hexagonal GaN, barium replacing gallium by DD-RSH-CAM (remark: further charges may be stable) -> emission FWHM at 300 K for electron capture in charge state 0 0.51 eV